Simulation summary

compound, space group, theory, result
RuZn3, #139, DFT-r2SCAN, per cent change in a-axis length for a unit-cell volume change of 1 per cent 0.33; percent c-axis strain at 1% volumetric strain 0.34
B19 VPt, -, DFT-r2SCAN, per cent change in a-axis length for a unit-cell volume change of 1 per cent 0.34; percentage b-axis strain at 1% volumetric strain 0.34; percent c-axis strain at 1% volumetric strain 0.33
BaAl4, #139, DFT-r2SCAN, per cent change in a-axis length for a unit-cell volume change of 1 per cent 0.36; percent c-axis strain at 1% volumetric strain 0.27
Ni2SiO4, Pnma, r²SCAN+U, per cent change in a-axis length for a unit-cell volume change of 1 per cent 0.42; percentage b-axis strain at 1% volumetric strain 0.36; percent c-axis strain at 1% volumetric strain 0.22